First-principles data

ordered In0.5Ga0.5N, (11-20)-oriented film, ~8 Å thick, indexed on the ordered crystal's axes, outermost In replaced by Al | DFT-LDA | mean distance to the nearest neighbour: 1.898 Å | height between the outermost atoms: 6.655 Å | distance from a replaced site to the nearest atom of the rest of the film: 1.788 Å
ordered Ta0.5Nb0.5P(010) surface (#25), slab thickness = 5.0 Å | DFT (PBEsol) | mean distance to the nearest neighbour: 2.446 Å | distance between the film's outermost nuclei: 3.303 Å | shortest distance between two atoms: 2.377 Å
ordered Zr0.5Ti0.5N(110) surface (#123), slab thickness = 6.6 Å | DFT (PBEsol) | mean distance to the nearest neighbour: 2.133 Å | distance between the film's outermost nuclei: 4.579 Å | shortest distance between two atoms: 1.993 Å
hcp Rh (P63/mmc), (10-11) surface, 8.3 Å film | DFT (PBE) | mean distance to the nearest neighbour: 2.661 Å | distance between the film's outermost nuclei: 6.439 Å | shortest distance between two atoms: 2.654 Å
Ti3WC4(11-20) surface (#166), slab thickness = 4.6 Å | DFT (PBE) | mean distance to the nearest neighbour: 2.097 Å | distance between the film's outermost nuclei: 3.188 Å | shortest distance between two atoms: 2.043 Å
Al2InNP2(11-20) surface (#156), slab thickness = 5.6 Å | DFT (PBE) | mean distance to the nearest neighbour: 2.179 Å | distance between the film's outermost nuclei: 4.727 Å | shortest distance between two atoms: 1.868 Å
GeSiO4 (Pc), (010) surface, 7.1 Å film | DFT (PBEsol) | mean distance to the nearest neighbour: 1.628 Å | distance between the film's outermost nuclei: 6.193 Å | shortest distance between two atoms: 1.621 Å
VTaN2(11-20) surface (#187), slab thickness = 7.2 Å | DFT (PBE) | mean distance to the nearest neighbour: 2.038 Å | distance between the film's outermost nuclei: 5.719 Å | shortest distance between two atoms: 1.922 Å